Computed values

We ran r2SCAN meta-GGA on orthorhombic La<sub>2</sub>Pt<sub>3</sub>Ge(110) surface (Pmm2) and found that its work function is 3.29 eV.

When rhombohedral Bi<sub>3</sub>SbTe<sub>6</sub> (R3m) is calculated with r2SCAN+rVV10, the mean atomic volume is 34.7 A^3/atom.

When Os7B3 (P63mc) is calculated with r2SCAN meta-GGA, the bulk elastic modulus is 366 GPa.

We ran r2SCAN meta-GGA on monoclinic Pt<sub>5</sub>Ge<sub>2</sub> (C2/c) and found that its density is 16.39 g/cm3, its ΔE vs. competing phases is 4 meV/atom, its atomization energy per atom is 5.51 eV/atom and its density of states at the Fermi energy is 0.47 per eV per atom.

When monoclinic RhAl<sub>15</sub>Bi<sub>8</sub>As<sub>8</sub> (C2) is calculated with r2SCAN+rVV10, the density is 5.43 g/cm3, the ΔE vs. competing phases is 185 meV/atom and the atomization energy per atom is 3.54 eV/atom.

When the (001) surface of Ti2ZnGa (P4/mmm) is calculated with RPA, on RPBE's structures, the CO adsorption energy E<sub>ads</sub> calculated within the random-phase approximation (RPA) is -3.28 eV.

When zinc-blende ZnPo is calculated with HSE06 hybrid DFT, the computed minimum direct band gap is 0.42 eV, the computed band-gap energy (incl. SOC) is 0.00 eV, the density is 7.10 g/cm3 and the ΔE vs. competing phases is -366 meV/atom. Experiment gives it a density of 7.2 g/cm³ (sphalerite).

We ran r2SCAN meta-GGA on cubic Tm<sub>4</sub>Ir<sub>7</sub>Ge<sub>6</sub> (Im-3m) and found that its shear modulus is 110 GPa and its Young modulus is 274 GPa.